DFT results

amorphous SiO2 with 4.1 OH per nm², reaction [C4H12NSi]* + Ru(chd)(CO)3 → [C4H12NSi]Ru(chd)(CO)2* + CO (Ru(chd)(CO)3 = tricarbonyl(1,3-cyclohexadiene)ruthenium) at a full inhibitor layer of bis(dimethylamino)dimethylsilane (bound by SiMe2(NMe2)2 + H* → SiC4H12N* + C2H7N; 2.1 per nm²), less one molecule per cell,, 1.45 nm² cell by HSE06-D3(BJ)//r2SCAN+rVV10 (remark: not checked against measurements; an unconfirmed saddle; one patch of a glass that a learned potential made; the reference layer relaxed to a lower form; the slab has a lower form) -> transition-state energy referenced to the reactants at infinite separation 1.34 eV, transition-state energy relative to the adsorbed state 2.09 eV